InGaZnO4 (amorphous, low density, 5.24 g/cm³), O atom (bonded to 1 In, 1 Ga and 2 Zn; 3.52 Å from the defect) at an O vacancy holding one H (charge +1; as H on metal; the missing O was bonded to 1 In, 1 Ga and 1 Zn; nearest metals In at 2.1 Å, Zn at 2.4 Å, Ga at 3.3 Å, In at 3.5 Å and Zn at 3.7 Å) / r2SCAN (remark: such values missed their lab check; a learned potential made the glass; includes a lasting rearrangement of the glass) / ¹⁷O NMR quadrupolar coupling parameter C_Q: 2.68 MHz / quadrupolar asymmetry: 0.67